At the PBE level, the (11-20) facet of TiMoC (No. 156) (4.5-Å-thick slab) shows a mean distance to the closest neighbouring atom of 2.042 Å, a geometric slab thickness excluding atomic radii of 2.996 Å and a minimum interatomic distance of 2.012 Å.

At the PBE level, the (100) facet of rutile-type zirconia (7.4-Å-thick slab) shows a mean distance to the closest neighbouring atom of 2.027 Å, a geometric slab thickness excluding atomic radii of 6.886 Å and a minimum interatomic distance of 2.001 Å.

According to rev-vdW-DF2, a sheet of PtAsF (P3m1) (1 layer) has a mean distance to the closest neighbouring atom of 2.354 Å, a separation of the outermost nuclei along the surface normal of 2.577 Å and a lattice parameter a of 3.438 Å.

At the LDA level, the (11-20) surface of InAlN2 (P3m1) (4.9 Å film) shows a mean distance to the closest neighbouring atom of 1.890 Å, a geometric slab thickness excluding atomic radii of 3.535 Å and a minimum interatomic distance of 1.796 Å.

At the PBE level, the (100) facet of LaSbOSe2 (No. 129) (6.1-Å-thick slab) shows a mean distance to the closest neighbouring atom of 2.521 Å, a geometric slab thickness excluding atomic radii of 4.020 Å and a minimum interatomic distance of 2.287 Å.

According to PBEsol, the (0001) facet of dhcp palladium (No. 194) (15.8-Å-thick slab) has a mean distance to the closest neighbouring atom of 2.733 Å, a geometric slab thickness excluding atomic radii of 13.49 Å and a minimum interatomic distance of 2.733 Å.

According to PBE, the (100) surface of Sr2CuO2Br2 (I4/mmm) (8.0 Å film) has a mean distance to the closest neighbouring atom of 2.416 Å, a geometric slab thickness excluding atomic radii of 7.228 Å and a minimum interatomic distance of 1.911 Å.

At the PBEsol level, a (110) film of PtAl2 (about 8 Å thick, with Ni for the outermost Al) shows a mean distance to the closest neighbouring atom of 2.419 Å, a separation of the outermost nuclei along the surface normal of 5.877 Å and a substituent–host NN distance in the slab of 2.427 Å.

At the PBEsol level, the (10-10) facet of Y2CO (No. 166) (4.0-Å-thick slab) shows a mean distance to the closest neighbouring atom of 2.168 Å, a geometric slab thickness excluding atomic radii of 4.523 Å and a minimum interatomic distance of 1.831 Å.

According to PBE, the (11-20) facet of Ga2AlP3 (No. 156) (3.9-Å-thick slab) has a mean distance to the closest neighbouring atom of 2.303 Å, a geometric slab thickness excluding atomic radii of 2.344 Å and a minimum interatomic distance of 2.301 Å.

At the PBE+D3(BJ) level, a sheet of Hf2ZrSe6 (C2/m) (2 layers) shows a mean distance to the closest neighbouring atom of 2.672 Å, a separation of the outermost nuclei along the surface normal of 9.272 Å and an avg. interlayer spacing of 6.088 Å.

At the PBE level, the (010) surface of ScAlGaN3 (C2/c) (9.3 Å film) shows a mean distance to the closest neighbouring atom of 2.039 Å, a geometric slab thickness excluding atomic radii of 7.587 Å and a minimum interatomic distance of 1.979 Å.

At the PBE+D3(BJ) level, a sheet of HfSeTe (P3m1) (2 layers) shows a mean distance to the closest neighbouring atom of 2.735 Å, a separation of the outermost nuclei along the surface normal of 9.769 Å and an avg. interlayer spacing of 6.394 Å.

According to PBEsol, the (10-10) surface of In2BiTe3 (P-3m1) (3.8 Å film) has a mean distance to the closest neighbouring atom of 2.839 Å, a geometric slab thickness excluding atomic radii of 3.657 Å and a minimum interatomic distance of 2.751 Å.

At the PBEsol level, the (110) surface of IrPtCoAl3 (P4mm) (6.1 Å film) shows a mean distance to the closest neighbouring atom of 2.513 Å, a geometric slab thickness excluding atomic radii of 4.344 Å and a minimum interatomic distance of 2.384 Å.

According to PBEsol, a 2D form of CrCl3 (chromium(III) chloride) has a mean distance to the closest neighbouring atom of 2.324 Å, a separation of the outermost nuclei along the surface normal of 2.640 Å, a lattice parameter a of 5.933 Å and a mean bond length at the Cl site for 2-fold coordination of 2.324 Å.